Simulation summary

PBE0-D3(BJ)/SMD//B3LYP-D4 with 12 explicit outer waters predicts that the aqueous equilibrium [Ce(H2O)8]³⁺ + C6H8N3O2⁻ ⇌ [Ce(C6H8N3O2)(H2O)7]²⁺ + H2O (ligand, in any protonation state: L-histidinate) (remark: the same calculation in ωB97M-V/SMD missed its lab check; the method's mean absolute error on like measurements is 3.3 log units) has a log stability constant (log₁₀ K) at 25 °C of 4.4.
r2SCAN gives an In atom (bonded to 5 O; 3.57 Å from the defect) at interstitial H (charge -1; as H on metal; nearest metals Ga at 1.8 Å, In at 1.9 Å, Zn at 3.0 Å, In at 3.4 Å and In at 3.4 Å) in a-InGaZnO (In:Ga:Zn = 3:1:1) (remark: not checked against measurements; a learned potential made the glass; usually not the lowest form at this charge; without the cell's charged background, about 0.2 eV higher per unit of positive charge; with the core hole its sign may differ) an initial-state indium 1s core-electron binding energy minus its mean value in the film without defects of -0.05 eV and an initial-state indium 1s core-electron binding energy minus that of the same atom without the defect of -0.04 eV.
DD-r2SCAN gives Si-site Y in 4H-SiC in P6_3mc (at the k site of Si, total magnetic moment 0 μ_B for q = +1 and 1 μ_B for q = 0) (remark: the spin is unsure; may be a broken-symmetry spin state; such values missed their lab check) a photon energy of vertical emission on electron capture at charge +1, if radiative of 2.67 eV and a vertical photoionisation energy for hole release from charge state +1 of 0.83 eV.
r2SCAN+rVV10 predicts that the etch step (*Ge)(*Si)(*SiH)GeF + HF(g) → (*Ge)(*Si)GeF2 + *SiH2 (HF breaking the Ge-Si dimer bond) on (100)-oriented Si0.5Ge0.5 with a 2×1 surface whose dimer atoms each carry one H (initial d(Ge–F) = 1.77 Å, d(Ge–Si) = 2.40 and 2.46 Å, d(Ge–Ge) = 2.44 Å at the reacting Ge, cleaved bond 2.46 Å, cell area 1.22 nm²) (remark: one random arrangement of the alloy) has a zero-point energy correction to the barrier relative to the adsorbed reactant of -0.09 eV, a zero-point correction to the barrier measured from the separated reactants of -0.02 eV, a ZPE(adsorbed reactant state) − ZPE(separated reactants) of 0.08 eV and a ΔE_ZPE for forming the product from the separated reactants of 0.02 eV.
B2GP-PLYP-D3(BJ)//ωB97X-D3(BJ) gives gaseous Cr(CO)4(NCMe) (name: (acetonitrile)tetracarbonylchromium) (remark: not checked against measurements; the ion may have a lower form; spin-contaminated) an EA (adiabatic, to the rearranged anion) of 0.76 eV.
RPBE//r2SCAN+rVV10 predicts that the ligand transfer F* + AlCl(CH3)2 → Cl* + AlF(CH3)2, which hands Cl to a top Sc atom (originally bonded to 5 F; already with 1 Cl in place of as many F) on 5-fold site on the ScF3(100) surface (in-plane supercell area: 1.62 nm2) (remark: not checked against measurements; other bonds change too) has a reaction energy from the most strongly bound state found to the separated products of 1.52 eV.
HSE06 ΔSCF on r2SCAN geometries predicts that O-site S complexed with Ga-site Zn in beta-Ga2O3 (charge +1, on the O site with 3 Ga at 1.84 to 1.94 Å and the Ga site with 6 O at 1.94 to 2.07 Å, atom: O with 1 S at 1.71 Å and 2 Ga at 1.96 to 2.18 Å, 1.7 Å from the defect) (remark: such values missed their lab check) has an oxygen 1s core-electron binding energy minus its value at the same site in the defect-free lattice of 2.19 eV and a ΔE_B(O 1s) relative to the perfect-crystal O site average of 1.96 eV.
transition-state theory with Eckart tunneling on ωB97M-V//ωB97X-D3(BJ) predicts that the reaction VOCl3 + HN(CH3)2 → VO(N(CH3)2)Cl2 + HCl in the gas phase (remark: this method missed its lab check on rates) has a log₁₀ of the second-order rate constant (cm³ molecule⁻¹ s⁻¹) in the infinite-pressure limit at 100 °C of -19.6, a log₁₀ of the second-order rate constant (cm³ molecule⁻¹ s⁻¹) in the infinite-pressure limit at 200 °C of -18.5, a log₁₀ of the second-order rate constant (cm³ molecule⁻¹ s⁻¹) in the infinite-pressure limit at 300 °C of -17.8 and a log₁₀ of the second-order rate constant (cm³ molecule⁻¹ s⁻¹) in the infinite-pressure limit at 400 °C of -17.2.
r2SCAN predicts that the (10-10) Pd2Al3 surface in P-3m1 (D513 structure, 18.2 Å slab, cut between atomic planes 1.22 Å apart, with Al outermost on one side and Pd and Al on the other, reconstructed in a cell of 5.16 × 8.43 Å, on the side cut with Pd and Al outermost, for the Pd atom 1.08 Å below the outermost atom) has a net Bader charge of -2.39 e and a shortest Pd-Al interatomic distance of 2.511 Å.
r2SCAN on HSE06 geometries gives Ga-site Be complexed with a N vacancy in wurtzite GaN in P6_3mc (charge +1, spin 1/2, about C3v symmetry, nucleus: Ga with 4 N at 1.94 to 1.95 Å, 3.22 Å from the atom with the most spin) (remark: this charge is never the stable one; rough, as it's sensitive to the k-mesh; the isotropic part lacks core polarization; in a test radical the isotropic part was over 25% off the all-electron value) an isotropic hf interaction constant a of ⁶⁹Ga of 25.1 MHz and an axial hyperfine coupling constant b of ⁶⁹Ga (with A∥ = a + 2b) of 0.85 MHz.
PBEsol gives W solute atom in the Σ7 (321)/[-111] symmetric tilt GB in face-centred cubic Ir (one solute per 0.83 nm² of boundary area) (remark: the same calculation in r2SCAN missed its lab check) a minimum segregation energy over all sites, relative to a substitutional site in bulk Ir (negative if bound) of 0.00 eV.
RPBE//rev-vdW-DF2 predicts that MoCp2Cl2 adsorbed on Mo(110) precovered with 24.0 B per nm² (periodic surface cell of 1.75 square nanometres) (remark: the same calculation in rev-vdW-DF2 missed its lab check on clean surfaces; the search may have missed a lower arrangement of the layer) has an adsorbate binding energy (negative = attractive) of -0.65 eV.